| crystal | symmetry | theory | result |
|---|---|---|---|
| CaScCo$_{4}$ | F$\bar{4}$3m, No. 216 | r2SCAN | states at the Fermi level 1.18 per eV per atom |
| AuSi | C2/m, No. 12 | r2SCAN | interband ε2 (3 eV) 21; interband ε2 (5 eV) 8.0 |
| Mn2Pd3Al | P2/m | r2SCAN | largest spin moment within a sphere 4.09 μB |
| Rb$_{2}$HgBr | Cmcm, No. 63 | r2SCAN+rVV10 | absorption of a small sphere in water (400 to 700 nm) 12 μm²/μm³; absorption of a small sphere in water (700 to 1350 nm) 27 μm²/μm³ |
| BaZnInSn$_{2}$ | I$\bar{4}$m2, No. 119 | r2SCAN | states at the Fermi level 0.23 per eV per atom |
| Ag$_{2}$CuBr$_{6}$ | P2$_{1}$/c, No. 14 | r2SCAN+rVV10 | nearest neighbours (Cu–Br) 2.40 Å; nearest neighbours (Ag–Br) 2.56 Å |
| NiPdCuGa | F$\bar{4}$3m, No. 216 | r2SCAN | nearest neighbours (Ni–Cu) 2.54 Å; nearest neighbours (Ni–Ga) 2.54 Å; nearest neighbours (Pd–Cu) 2.54 Å |
| Tl2SI6 | Fm-3m | HSE06 | computed band gap 0.74 eV |
| Pd$_{12}$In$_{3}$Sb | P4/mmm, No. 123 | r2SCAN | states at Fermi level with spin-orbit coupling 0.59 per eV per atom |
| Ba$_{2}$Ag$_{5}$Zn$_{3}$ | P$\bar{4}$m2, No. 115 | r2SCAN | formation energy -0.19 eV/atom |
| La3ZnGa | Fmmm | r2SCAN | volume 28.4 Å³/atom |
| SrYAg2 | P4/mmm | r2SCAN | resistivity times mean free path along worst axis 14.0 ×10⁻¹⁶ Ω m² |
| SrCa$_{2}$Br$_{6}$ | C2/m, No. 12 | r2SCAN+rVV10 shifted to the HSE06 gap | refractive index at 589 nm (at 40° from c) 1.77; refractive index at 589 nm (along b) 1.80; refractive index at 589 nm (at 45° from a) 1.80 |
| RbLaCu$_{2}$As$_{2}$ | P$\bar{3}$m1, No. 164 | r2SCAN | nearest neighbours (Cu–As) 2.45 Å; nearest neighbours (La–As) 3.14 Å; nearest neighbours (Rb–Cu) 3.60 Å |
| La$_{6}$Cu$_{5}$Al | Cmmm, No. 65 | r2SCAN | width of hyperbolic range 0.00 eV; mean interband ε2 from 800 to 2500 nm 35 |
| MnF2·2H2O | C2/m | r2SCAN+U+rVV10 | electrons per atom (filled shells, F 2p) 5.7; band centre from the valence band top (filled shells, F 2p) -4.32 eV |